Ge2 Ni1 Pt1 (P2₁/m, monoclinic)
functional: r2SCAN meta-GGA
atomic volume: 15 Å³ per atom

scheelite-type lanthanum arsenate
functional: r2SCAN+rVV10
atomic volume: 13 Å³ per atom